When a shorted MIM structure with nickel-terminated NiAl(001) plates and a (001)-oriented P4mm PbTiO$_3$ insulator (monodomain ferroelectric of 17 cation planes with TiO$_2$ terminations, CsCl-type NiAl epitaxially strained to it, atomically sharp interfaces) is calculated with LDA on r2SCAN+rVV10 geometries (remark: the same calculation in HSE06 missed its lab check; carriers spilled into the film in r2SCAN+rVV10, so barriers and fields reflect a pinned band edge, not the interface), the electron barrier (interface that the polarization points away from) is 0.52 eV, the electron barrier (interface that the polarization points toward) is -0.42 eV, the hole barrier (interface that the polarization points away from) is 1.06 eV and the hole barrier (interface that the polarization points toward) is 2.00 eV. We ran PBEsol with a finer k-mesh on r2SCAN+rVV10 geometries on a short-circuited SrRuO$_3$/PbTiO$_3$/SrRuO$_3$ (001) capacitor with a tetragonal P4mm film and RuO$_2$-terminated electrodes (17 cation planes thick, ending in PbO, cubic perovskite SrRuO3 strained to fit the film, abrupt single-domain model, with Sr in place of all the outermost cations at its top interface, polarized away from the top interface) (remark: the same calculation in HSE06 missed its lab check; sensitive to spin; a band edge is near the Fermi level in r2SCAN+rVV10, so carriers may spill into the film) and found that its electron barrier (interface that the polarization points away from) is 1.30 eV, its electron barrier (interface that the polarization points toward) is 0.01 eV, its hole barrier (interface that the polarization points away from) is 0.30 eV and its hole barrier (interface that the polarization points toward) is 1.59 eV. We ran PBEsol on r2SCAN+rVV10 geometries on a shorted capacitor of tetragonal (P4mm) BaTiO3 (001) between Ni-ended NiAl(001) electrodes (17 cation planes thick, ending in BaO, CsCl-type NiAl strained to fit the film, abrupt single-domain model) (remark: the same calculation in HSE06 missed its lab check) and found that its electron barrier (interface that the polarization points away from) is 0.54 eV, its electron barrier (interface that the polarization points toward) is 0.34 eV, its hole barrier (interface that the polarization points away from) is 1.28 eV and its hole barrier (interface that the polarization points toward) is 1.48 eV. We ran TASK on r2SCAN+rVV10 geometries on an MFM capacitor at V = 0 (film: Pca21 Hf$_{0.5}$Zr$_{0.5}$O$_2$ (001), both electrodes: W (110)) (8 cation monolayers of ordered alloy strained -1% biaxially, misfit taken up by straining the bcc W, atomically abrupt interfaces, no domain walls, polarization referred to the cubic fluorite structure) (remark: the same calculation in HSE06 missed its lab check) and found that its electron barrier (interface that the polarization points away from) is 2.01 eV, its electron barrier (interface that the polarization points toward) is 2.27 eV, its hole barrier (interface that the polarization points away from) is 3.35 eV and its hole barrier (interface that the polarization points toward) is 3.10 eV. When a wurtzite Al$_{0.67}$Sc$_{0.33}$N(0001) capacitor with short-circuited Pt(110) electrodes (single-domain ordered-alloy slab with 8 cation planes, minority cations forming zigzag chains, fcc platinum strained to fit the slab, atomically abrupt interfaces) is calculated with PBEsol with a finer k-mesh on r2SCAN+rVV10 geometries (remark: the same calculation in HSE06 missed its lab check; the electrode is strained by up to 6.5%), the electron barrier (interface that the polarization points away from) is 1.64 eV, the electron barrier (interface that the polarization points toward) is 1.49 eV, the hole barrier (interface that the polarization points away from) is 1.07 eV and the hole barrier (interface that the polarization points toward) is 1.22 eV. We ran RPBE on r2SCAN+rVV10 geometries on an MFM capacitor at V = 0 (film: Pca21 Hf$_{0.5}$Zr$_{0.5}$O$_2$ (111), both electrodes: Co (0001)) (single-domain ordered-alloy slab with 6 cation planes, hexagonal close-packed cobalt strained to match it, abrupt contacts, P = 0 for cubic fluorite) (remark: the same calculation in HSE06 missed its lab check) and found that its electron barrier (interface that the polarization points away from) is 1.45 eV, its electron barrier (interface that the polarization points toward) is 1.44 eV, its hole barrier (interface that the polarization points away from) is 2.69 eV and its hole barrier (interface that the polarization points toward) is 2.70 eV. We ran spin-polarized r2SCAN+rVV10 on geometries relaxed without spin on a shorted capacitor of tetragonal (P4mm) BaTiO3 (001) between VN(001) electrodes (17 cation planes thick, ending in TiO2, rock-salt VN strained to fit the film, abrupt single-domain model) (remark: the same calculation in HSE06 missed its lab check; carriers spilled into the film in r2SCAN+rVV10, so barriers and fields reflect a pinned band edge, not the interface) and found that its electron barrier (interface that the polarization points away from) is -0.10 eV, its electron barrier (interface that the polarization points toward) is -0.21 eV, its hole barrier (interface that the polarization points away from) is 2.32 eV and its hole barrier (interface that the polarization points toward) is 2.43 eV. We ran PBEsol on r2SCAN+rVV10 geometries on an MFM capacitor at V = 0 (film: Pca21 ZrO$_2$ (001), both electrodes: Pt (111)) (8 cation layers thick, fcc Pt strained to match the film, abrupt interfaces, single domain, polarization referenced to cubic fluorite) (remark: the same calculation in HSE06 missed its lab check; the electrode is strained by up to 5.3%; an electrode reconstructed) and found that its electron barrier (interface that the polarization points away from) is 2.29 eV, its electron barrier (interface that the polarization points toward) is 2.38 eV, its hole barrier (interface that the polarization points away from) is 1.53 eV and its hole barrier (interface that the polarization points toward) is 1.44 eV. We ran r2SCAN+rVV10 on a wurtzite AlN(0001) capacitor with short-circuited Mo(111) electrodes (single-domain slab with 8 cation planes, bcc molybdenum strained to fit it, atomically abrupt interfaces) (remark: the same calculation in HSE06 missed its lab check; an electrode reconstructed) and found that its electron barrier (interface that the polarization points away from) is 2.82 eV, its electron barrier (interface that the polarization points toward) is 2.79 eV, its hole barrier (interface that the polarization points away from) is 2.11 eV and its hole barrier (interface that the polarization points toward) is 2.14 eV. We ran PBEsol with a finer k-mesh on r2SCAN+rVV10 geometries on the MoN/o-Hf$_{0.5}$Zr$_{0.5}$O$_2$/MoN stack in short circuit ((001)-oriented Pca2_1 film, N-terminated (0001) electrodes) (8 cation planes in the ordered alloy film, lattice mismatch taken up by straining the NiAs-type MoN, sharp-interface monodomain model, polarization relative to the cubic fluorite parent) (remark: the same calculation in HSE06 missed its lab check; the electrode is strained by up to 8.1%; an electrode reconstructed) and found that its electron barrier (interface that the polarization points away from) is 2.36 eV, its electron barrier (interface that the polarization points toward) is 2.71 eV, its hole barrier (interface that the polarization points away from) is 1.70 eV and its hole barrier (interface that the polarization points toward) is 1.35 eV. When a shorted capacitor of tetragonal (P4mm) KNbO3 (001) between VN(001) electrodes (17 cation planes thick, ending in KO, rock-salt VN strained to fit the film, abrupt single-domain model, polarity named as it started) is calculated with spin-polarized r2SCAN+rVV10 on geometries relaxed without spin (remark: the same calculation in HSE06 missed its lab check; the film lost most of its polarization as it relaxed; carriers spilled into the film in r2SCAN+rVV10, so barriers and fields reflect a pinned band edge, not the interface; rough, as the potential in the film isn't linear), the electron barrier (interface that the polarization points away from) is -0.52 eV, the electron barrier (interface that the polarization points toward) is -0.53 eV, the hole barrier (interface that the polarization points away from) is 2.45 eV and the hole barrier (interface that the polarization points toward) is 2.47 eV. We ran r2SCAN+rVV10 on a T-phase (P4mm) BaTiO$_3$ (001) layer between two grounded Al (001) contacts (17 cation planes thick, ending in BaO, fcc Al strained to fit the film, abrupt single-domain model) (remark: the same calculation in HSE06 missed its lab check; an electrode reconstructed; sensitive to spin; carriers spilled into the film in r2SCAN+rVV10, so barriers and fields reflect a pinned band edge, not the interface; rough, as the potential in the film isn't linear) and found that its electron barrier (interface that the polarization points away from) is -0.38 eV, its electron barrier (interface that the polarization points toward) is -0.40 eV, its hole barrier (interface that the polarization points away from) is 2.56 eV and its hole barrier (interface that the polarization points toward) is 2.57 eV. We ran PBEsol on r2SCAN+rVV10 geometries on a shorted capacitor of wurtzite Al0.75Sc0.25N (0001) between Zr-ended ZrN(111) electrodes (8 cation planes thick, ordered alloy with zigzag chains of the rarer cation, rock-salt ZrN strained to fit the film, abrupt single-domain model) (remark: the same calculation in HSE06 missed its lab check; a band edge is near the Fermi level in r2SCAN+rVV10, so carriers may spill into the film) and found that its electron barrier (interface that the polarization points away from) is 0.17 eV, its electron barrier (interface that the polarization points toward) is 1.21 eV, its hole barrier (interface that the polarization points away from) is 3.52 eV and its hole barrier (interface that the polarization points toward) is 2.48 eV. We ran HSE06 band edges on the r2SCAN+rVV10 line-up on a shorted capacitor of polar (Pca21) Hf0.5Zr0.5O2 (001) between Mo(110) electrodes (8 cation planes thick, ordered alloy, bcc Mo strained to fit the film, abrupt single-domain model, polarization counted from cubic fluorite, with 1/2 O added for each outermost cation at its top interface, polarized toward the top interface) (remark: this method missed its lab check) and found that its electron barrier (interface that the polarization points away from) is 2.02 eV, its electron barrier (interface that the polarization points toward) is 1.92 eV, its hole barrier (interface that the polarization points away from) is 3.75 eV and its hole barrier (interface that the polarization points toward) is 3.85 eV. We ran PBEsol on r2SCAN+rVV10 geometries on a wurtzite-structured Al$_{0.67}$Sc$_{0.33}$N(0001) thin film with hafnium (0001) top and bottom electrodes shorted together (monodomain ordered-alloy slab of 8 cation planes, minority cations forming zigzag chains, hcp Hf strained to be commensurate with the slab) (remark: the same calculation in HSE06 missed its lab check; an interface reacted; a band edge is near the Fermi level in r2SCAN+rVV10, so carriers may spill into the film) and found that its electron barrier (interface that the polarization points away from) is -0.02 eV, its electron barrier (interface that the polarization points toward) is 0.65 eV, its hole barrier (interface that the polarization points away from) is 2.73 eV and its hole barrier (interface that the polarization points toward) is 2.05 eV. When a shorted capacitor of polar (Pca21) Hf0.5Zr0.5O2 (001) between Ti-ended TiN(111) electrodes (8 cation planes thick, ordered alloy, at -2% biaxial strain, rock-salt TiN strained to fit the film, abrupt single-domain model, polarization counted from cubic fluorite) is calculated with PBEsol with a finer k-mesh on r2SCAN+rVV10 geometries (remark: the same calculation in HSE06 missed its lab check), the electron barrier (interface that the polarization points away from) is 0.84 eV, the electron barrier (interface that the polarization points toward) is 0.52 eV, the hole barrier (interface that the polarization points away from) is 3.20 eV and the hole barrier (interface that the polarization points toward) is 3.53 eV. When a shorted capacitor of wurtzite AlN (0001) between Ir(110) electrodes (8 cation planes thick, fcc Ir strained to fit the film, abrupt single-domain model) is calculated with LDA on r2SCAN+rVV10 geometries (remark: the same calculation in HSE06 missed its lab check), the electron barrier (interface that the polarization points away from) is 2.91 eV, the electron barrier (interface that the polarization points toward) is 2.42 eV, the hole barrier (interface that the polarization points away from) is 1.40 eV and the hole barrier (interface that the polarization points toward) is 1.88 eV. We ran RPBE on r2SCAN+rVV10 geometries on a short-circuited WN(0001)/Al$_{0.67}$Sc$_{0.33}$N(0001)/WN(0001) capacitor with a wurtzite film and N-terminated electrodes (monodomain layer 8 cation planes thick, lower-fraction cation ordered into zigzag chains, abrupt junctions, WN (NiAs prototype) strained to be commensurate with the layer) (remark: the same calculation in HSE06 missed its lab check; an electrode reconstructed; a band edge is near the Fermi level in r2SCAN+rVV10, so carriers may spill into the film) and found that its electron barrier (interface that the polarization points away from) is 2.39 eV, its electron barrier (interface that the polarization points toward) is 2.74 eV, its hole barrier (interface that the polarization points away from) is 0.61 eV and its hole barrier (interface that the polarization points toward) is 0.26 eV. When a T-phase (P4mm) PbTiO$_3$ (001) layer between two grounded Pt (001) contacts (17 cation planes thick, ending in TiO2, fcc Pt strained to fit the film, abrupt single-domain model, with Sn in place of all the outermost cations at its top interface, polarized toward the top interface) is calculated with HSE06 band edges on the r2SCAN+rVV10 line-up (remark: this method missed its lab check; carriers spilled into the film in r2SCAN+rVV10, so barriers and fields reflect a pinned band edge, not the interface), the electron barrier (interface that the polarization points away from) is 1.72 eV, the electron barrier (interface that the polarization points toward) is 2.97 eV, the hole barrier (interface that the polarization points away from) is 1.27 eV and the hole barrier (interface that the polarization points toward) is 0.01 eV. When the TaN/o-HfO$_2$/TaN stack in short circuit ((001)-oriented Pca2_1 film, Ta-terminated (111) electrodes) (8-cation-layer film, NaCl-type TaN coherently strained to it, single domain, atomically abrupt interfaces, cubic fluorite as the polarization reference) is calculated with spin-polarized r2SCAN+rVV10 on geometries relaxed without spin (remark: the same calculation in HSE06 missed its lab check; an electrode reconstructed), the electron barrier (interface that the polarization points away from) is 1.27 eV, the electron barrier (interface that the polarization points toward) is 1.94 eV, the hole barrier (interface that the polarization points away from) is 3.74 eV and the hole barrier (interface that the polarization points toward) is 3.06 eV. We ran HSE06 band edges on the r2SCAN+rVV10 line-up on an MFM capacitor at V = 0 (film: Pca21 HfO$_2$ (001), both electrodes: Hf (0001)) (hcp hafnium constrained to the film's in-plane cell, film 8 cationic layers thick, one domain, sharp interfaces, polarization defined against the cubic fluorite parent) (remark: this method missed its lab check; the electrode is strained by up to 5.6%) and found that its electron barrier (interface that the polarization points away from) is 1.67 eV, its electron barrier (interface that the polarization points toward) is 2.10 eV, its hole barrier (interface that the polarization points away from) is 4.49 eV and its hole barrier (interface that the polarization points toward) is 4.06 eV. We ran RPBE on r2SCAN+rVV10 geometries on a w-AlN(0001) parallel-plate capacitor (NiSi$_2$(110) plates, shorted, V = 0) (film thickness 8 cation planes, fluorite NiSi$_2$ electrodes strained to the film, sharp interfaces, single domain) (remark: the same calculation in HSE06 missed its lab check; an electrode reconstructed) and found that its electron barrier (interface that the polarization points away from) is 1.54 eV, its electron barrier (interface that the polarization points toward) is 2.16 eV, its hole barrier (interface that the polarization points away from) is 2.81 eV and its hole barrier (interface that the polarization points toward) is 2.19 eV. When a short-circuited ZrB$_2$(0001)/AlN(0001)/ZrB$_2$(0001) capacitor with a wurtzite film and B-terminated electrodes (8-cation-layer film, ZrB$_2$ electrodes (AlB$_2$ structure) strained to the film's lattice, monodomain, sharp interfaces) is calculated with HSE06 band edges on the r2SCAN+rVV10 line-up (remark: this method missed its lab check), the electron barrier (interface that the polarization points away from) is 2.19 eV, the electron barrier (interface that the polarization points toward) is 3.59 eV, the hole barrier (interface that the polarization points away from) is 3.52 eV and the hole barrier (interface that the polarization points toward) is 2.12 eV. When a T-phase (P4mm) PbTiO$_3$ (001) layer between two grounded Pd (001) contacts (16 cation planes thick, ending in TiO2 below and PbO above, fcc Pd strained to fit the film, abrupt single-domain model, polarized toward the top interface) is calculated with r2SCAN+rVV10 (remark: the same calculation in HSE06 missed its lab check), the electron barrier (interface that the polarization points away from) is 1.15 eV, the electron barrier (interface that the polarization points toward) is 0.66 eV, the hole barrier (interface that the polarization points away from) is 0.87 eV and the hole barrier (interface that the polarization points toward) is 1.36 eV.